Simulation summary

| crystal | symmetry | system | theory | remark | result |
|---|---|---|---|---|---|
| Sc$_6$Al$_2$CN | Fm$\bar{3}$m | -2.4% [111] uniaxial strain | PET-OMAD-S (machine-learned potential) | - | total energy per atom referenced to zero strain 6.138 meV per atom; σ (uniaxial, tension positive) -4.795 GPa |
| Ta$_4$Mo | R$\bar{3}$m | - | hybrid DFT (HSE06) | - | DOS within ~0.2 eV of E$_F$ 0.835 states/eV per atom |
| Ti$_2$TaW$_5$ | C2/m | ε$_{biax}$ = +4.5% in the (001) plane, all other strains zero | EAM (force field) | - | total energy per atom referenced to zero strain 95.85 meV per atom; direction-averaged in-plane stress σ$_{ip}$ (positive for tension) 19.20 GPa |
| HgZn$_2$Te$_3$ | Imm2 | - | PET-OMAD-S+D3(BJ) (machine-learned potential) | - | heat of formation -0.22 eV per atom |
| MgLaCuGa | F$\bar{4}$3m | - | DFT (PBEsol) | - | DOS within ~0.2 eV of E$_F$ 0.454 states/eV per atom; mean Fermi speed 6.116 10⁵ m/s; shear modulus (VRH average) 28.09 GPa; Hill-averaged Young's modulus 73.64 GPa; elastic modulus C$_{11}$ 98.54 GPa; elastic modulus C$_{12}$ 48.04 GPa |
| ordered Ba$_{0.25}$Sr$_{0.75}$IBr | Pm | - | hybrid DFT (HSE06) | - | calculated band gap 4.55 eV |
| La$_2$AlSn | Amm2 | - | MS0 | - | calculated band gap 0.00 eV |
| PbGe$_3$ | C2/m | - | PET-OMAD-S (machine-learned potential) | - | Debye characteristic temperature from elastic data 203.7 K |
| wurtzite InP | - | under biaxial strain of -2.4% in the (11$\bar{2}$0) plane | DFT (r2SCAN) | - | total energy per atom referenced to zero strain 12.13 meV per atom; direction-averaged in-plane stress σ$_{ip}$ (positive for tension) -3.138 GPa |
| Hg$_3$Se$_2$Te | C222 | - | DFT (r2SCAN) | - | heat of formation -0.23 eV per atom |
| ordered Ag$_2$Te$_{0.5}$Se$_{0.5}$ | P2$_1$ | - | DFT (r2SCAN) | - | ω$_{max}$(Γ) of the simulation cell 175.2 cm^-1; ΔE$_{mix}$ vs. P212121 Ag$_2$Te and P212121 Ag$_2$Se 4.502 meV per atom |
| Rb$_2$CaMgAs$_2$ | P$\bar{4}$m2 | - | hybrid DFT (HSE06) | - | calculated direct gap E$_g$,dir 1.881 eV |
| Ga2Y2BN5 | Imm2 | - | DFT (PBEsol) | - | calculated band gap 0.83 eV |
| RbLiGeF6 | P312 | - | HSE06+BSE | - | binding energy E$_{bind}$ of the lowest momentum-direct exciton 3.180 eV; spectral position of the lowest-energy bright exciton 6.460 eV; refractive index at 589 nm including excitonic effects 1.448 |
| ordered In$_{0.2}$Ga$_{0.6}$Al$_{0.2}$As | R3m | - | B3LYP | - | calculated band gap 0.78 eV |
| LiNbRhTl | F$\bar{4}$3m | - | PET-MAD-S 1.6+D3(BJ) (machine-learned potential) | without LO-TO splitting | ω$_{max}$(Γ) 354 cm^-1 |
| ZrNb5N6 | P-6m2 | - | DFT (PBEsol) | - | heat of formation -1.40 eV per atom |
| Ba$_2$PI | P$\bar{3}$m1 | - | WC | - | calculated direct gap E$_g$,dir 1.408 eV |
| CsBa$_2$O$_6$At | R$\bar{3}$ | constrained to the RbBa$_2$O$_6$At lattice | DFT (r2SCAN) | - | lowest zone-center optical phonon frequency (negative if imaginary) 67.04 cm^-1; average electronic part of the relative permittivity 3.709; orientationally averaged refractive index in the long-wavelength limit 1.926; double refraction (n$_e$ − n$_o$) -0.023 |
| La$_3$O$_4$Cl | P4/mmm | - | hybrid DFT (HSE06) | - | calculated band gap 3.93 eV |
| ordered ZnS$_{0.4}$Se$_{0.2}$Te$_{0.4}$ | Cm | under biaxial strain of -2% in the (001) plane | DFT (PBEsol) | - | mean atomic volume 22.6 Å3/atom |
| La$_2$YScO$_8$ | Cm | - | DFT (PBEsol) | - | mean atomic volume 13.3 Å3/atom |
| Pb$_3$SeTe$_2$ | P$\bar{3}$m1 | - | DFT (PBEsol) | - | mean atomic volume 31.7 Å3/atom |
| ordered Ga$_{0.25}$In$_{0.5}$Al$_{0.25}$N | Cmmm | - | hybrid DFT (HSE06) | - | calculated direct gap E$_g$,dir 1.845 eV |
| 9R-BaSiO$_3$ | - | under biaxial strain of -1.2% in the (11$\bar{2}$0) plane | DFT (r2SCAN) | - | calculated band gap 4.47 eV |
| TaNb$_2$MoCo$_2$ | Fmm2 | - | SevenNet-l3i5 (machine-learned potential) | - | mean atomic volume 15.3 Å3/atom |
| LaYO$_3$ | C2/m | - | DFT (r2SCAN) | - | mean atomic volume 15.1 Å3/atom |
| RbMgSbCl$_6$ | P312 | - | PET-OMat-S (machine-learned potential) | - | B$_0$ 14 GPa |
| MgCdZn$_4$Se$_2$Te$_4$ | C222 | - | DFT (PBEsol) | - | average electron effective mass 0.10 mₑ |
| KGaF3 | P-1 | - | DFT (PBEsol) | - | average electron effective mass 0.93 mₑ |
| Hf$_2$N$_2$Se | P6$_3$/mmc | - | PET-OMAD-S (machine-learned potential) | - | mean atomic volume 14.6 Å3/atom |
| AgCo$_2$Al$_3$ | P4/mmm | - | DFT (LDA) | doubtful: it includes the strain energy of another functional's geometry | heat of formation -0.46 eV per atom |